Computed values

We ran DFT (r2SCAN) on Mg2SiO4 (I-42d) and found that its n-type DOS effective mass is 0.42 m_0, its effective density of states for electrons at T = 300 K is 6.7e+18 cm⁻³, its energy of the next conduction band above the lowest one is 3.21 eV, its effective mass of a hole (m*h) is 5.5 m_0, its density of states effective mass of holes is 14 m_0 and its effective density of states in the valence band at 300 K is 1.3e+21 cm⁻³.
We ran DFT (r2SCAN) on Rb2HPO4 (P21) and found that its n-type DOS effective mass is 0.49 m_0, its effective density of states for electrons at T = 300 K is 8.5e+18 cm⁻³, its energy of the next conduction band above the lowest one is 1.95 eV, its effective mass of a hole (m*h) is 37 m_0, its density of states effective mass of holes is 23 m_0 and its effective density of states in the valence band at 300 K is 2.8e+21 cm⁻³.